We ran DD-PBE0 on HSE06 geometries on copper on the indium site in bixbyite indium sesquioxide (charge 0, spin 1, on the In site with 6 O at a mean 2.18 Å, about S6 symmetry, nucleus: In with 6 O at 2.13 to 2.24 Å, 3.81 Å from the atom with the most spin, mean of 6 alike) (remark: the isotropic part lacks core polarization) and found that its Fermi contact hyperfine parameter a of ¹¹⁵In is -13.8 MHz and its ¹¹⁵In dipolar hyperfine coupling T (A∥ = A_iso + 2T) is 1.26 MHz.
We ran DD-PBE0 on HSE06 geometries on tin on the gallium site paired with a gallium vacancy in monoclinic indium gallium zinc oxide (P2/m) (Ga and Zn ordered in rows, charge -1, spin 1/2, about C1 symmetry, nucleus: In with 6 O at 2.09 to 2.25 Å, 4.81 Å from the atom with the most spin) (remark: this charge is never the stable one; the isotropic part lacks core polarization) and found that its Fermi contact hyperfine parameter a of ¹¹⁵In is -12.9 MHz and its ¹¹⁵In dipolar hyperfine coupling T (A∥ = A_iso + 2T) is 0.42 MHz.
When a vacancy of In next to a vacancy of P in zinc-blende InP (F-43m) (charge +1, spin 1/2, about Cs symmetry, nucleus: In with 4 P at 2.54 to 2.57 Å, 2.56 Å from the atom with the most spin) is calculated with HSE06 (remark: the isotropic part lacks core polarization), the Fermi contact hyperfine parameter a of ¹¹⁵In is -102 MHz and the ¹¹⁵In dipolar hyperfine coupling T (A∥ = A_iso + 2T) is -1.84 MHz.